| compound | symmetry | system | theory | remark | result |
|---|---|---|---|---|---|
| monoclinic Sc2Ti2O7 | C2/m | lead-for-scandium substitution (Pb_Sc), Pb doping level: 16.7% | GGA-PBE | - | net spin moment of the cell 0.999 μB; largest spin moment on one atom 0.241 μB |
| rhombohedral Al6C3N2 | R-3m | neutral carbon vacancy defect (Vac_C) (4-fold site), 33-atom host supercell | PBEsol+D3(BJ) | doubtful | net spin moment of the cell 0.001 μB |
| AlPO4 | I-4 | neutral P vacancy, under -1.5% of biaxial strain in the (001) plane, 48-atom cell | LDA | - | net spin moment of the cell 5 μB; largest spin moment on one atom 1.209 μB |
| GaBAs2 | R3m | neutral Ga vacancy, 28-atom cell | GGA-PBE | doubtful | net spin moment of the cell 0.208 μB; largest spin moment on one atom 0.016 μB |